Computed values

Compound & Symmetry & Case & Method & Remark & Result \\
\hline
CuInSSe & Pmm2 & -1.5% [100] uniaxial strain & MACE-MPA-0 (machine-learned potential) & - & average volume per atom 23.5 A^3/atom \\
CuScCl2Br2 & Cm & - & PBE+D3(BJ) & doubtful & electron effective mass 1.29 m0 \\
PbO & P4/nmm & constrained to the SnO lattice & r2SCAN+rVV10 & - & lowest zone-center optical phonon frequency (negative if imaginary) 98.44 1/cm \\
Rb2Ge2Cl3Br3 & P-4m2 & - & DFT (LDA) & doubtful: it includes the strain energy of another functional's geometry & formation energy per atom -1.41 eV atom⁻¹ \\